Computed values

| crystal | system | theory | remark | shortest bond length Hf-O [Å] | longest bond length Hf-O [Å] | bond length Hf-F (to the adsorbate) [Å] |
|---|---|---|---|---|---|---|
| bare monoclinic-phase HfO2 (-111) substrate | surface Hf atom (bonded to 6 O, and to F of the adsorbate; 1.2 Å below the adsorbate-free surface's top heavy atom; one of 3 alike) beside reacted MoF6 (split into F5Mo (on Hf and O) and F (on Hf)), coverage 0.76 per nm² | r2SCAN+rVV10 | other products may be lower | 2.05 | 2.30 | 2.14 |